DFT results

the gas-phase dissociative ionization e⁻ + MoOClBr → MoOCl + Br⁺ + 2 e⁻ | r2SCAN-D4//ωB97X-D3(BJ) (remark: not checked against measurements) | thermochemical threshold energy at 0 K: 15.68 eV
gas-phase ion-pair dissociation e⁻ + SnBr$_{2}$I → SnBrI⁺ + Br⁻ + e⁻ | B2GP-PLYP-D3(BJ)//ωB97X-D3(BJ) (remark: not checked against measurements) | thermochemical threshold energy at 0 K: 7.23 eV
gas-phase GeF(OH)⁺ production via e⁻ + GeF(OH)$_{2}$ → GeF(OH)⁺ + OH + 2e⁻ | r2SCAN-D4//ωB97X-D3(BJ) (remark: not checked against measurements) | thermochemical threshold energy at 0 K: 12.49 eV
the gas-phase dissociative ionization e⁻ + As(NMe2)3 → As(NMe2)2 + NMe2⁺ + 2 e⁻ | B2GP-PLYP-D3(BJ)//ωB97X-D3(BJ) (remark: not checked against measurements; a ground state's spin is unsure; the ion is taken intact, though it has a lower isomer) | thermochemical threshold energy at 0 K: 11.26 eV
the gas-phase dissociative ionization e⁻ + CrCl2 → CrCl + Cl⁺ + 2 e⁻ | B2GP-PLYP-D3(BJ)//ωB97X-D3(BJ) (remark: not checked against measurements) | thermochemical threshold energy at 0 K: 16.64 eV
gas-phase dissociative electron attachment e⁻ + AsCl2(SMe) → AsCl(SMe)⁻ + Cl | CCSD(T)//ωB97X-D3(BJ) (remark: not checked against measurements) | thermochemical threshold energy at 0 K: 1.29 eV
electron-impact dissociative attachment of TiH$_{3}$(SH) gas forming TiH$_{2}$(SH) and H⁻ | PBE0-D3(BJ)//ωB97X-D3(BJ) (remark: not checked against measurements) | thermochemical threshold energy at 0 K: 1.60 eV
gas-phase DI channel e⁻ + CH2FCH=CH2 → 2e⁻ + CH2FCHCH + H⁺, parent molecule: 3-fluoropropene | B2GP-PLYP-D3(BJ)//ωB97X-D3(BJ) (remark: this method's mean absolute error is over its lab check's limit) | thermochemical threshold energy at 0 K: 18.27 eV